Formula & Symmetry & Method & Result \\
\hline
Ag5 Ca1 & P6/mmm & r2SCAN & cell volume per atom 20.8 Å^3/atom \\
Ge1 Ni1 Zr2 & P2$_1$/m & r2SCAN & rigidity modulus 66.3 GPa; Young's modulus E 172 GPa; Poisson's ratio 0.30; calculated density 7.27 g/cm3; B 139 GPa; universal anisotropy index A^U 1.1 \\
NiPt8Cu2 & C2/m & r2SCAN & average QTAIM atomic volume of Ni 9.9 Å3; average QTAIM atomic volume of Pt 15.9 Å3; average QTAIM atomic volume of Cu 10.2 Å3 \\
C2 Te1 Y4 & R-3m & r2SCAN+rVV10 & Drude plasma frequency 2.05 eV; rms Fermi velocity ⟨v_F²⟩^(1/2) 2.94 ×10⁵ m/s; λ × ρ$_0$ 35.7 ×10⁻¹⁶ Ω m²; lowest plasma frequency ω$_p$ 0.93 eV; ω$_p$,max 2.42 eV; electrical resistivity times electron mean free path (ρ·λ) for transport along the best axis 25.8 ×10⁻¹⁶ Ω m² \\
Mo1 N6 Sc5 & C2/m & HSE06 & calculated minimum direct band gap 0.65 eV \\
Ge2 In1 Y2 & P4/mbm & r2SCAN & average QTAIM atomic volume of Y 16.8 Å3; average QTAIM atomic volume of In 27.9 Å3; average QTAIM atomic volume of Ge 26.3 Å3 \\
Cr2 Ga1 S8 Ti2 & Imm2 & r2SCAN & Drude plasma frequency 0.54 eV; rms Fermi velocity ⟨v_F²⟩^(1/2) 1.77 ×10⁵ m/s; λ × ρ$_0$ 451 ×10⁻¹⁶ Ω m²; lowest plasma frequency ω$_p$ 0.52 eV; ω$_p$,max 0.57 eV; electrical resistivity times electron mean free path (ρ·λ) for transport along the best axis 317 ×10⁻¹⁶ Ω m² \\
Ti3PtAl2N & Fd-3m & r2SCAN & N 2p orbital occupancy per atom 4.1; centroid of the occupied N 2p PDOS (E$_F$ = 0) -4.98 eV \\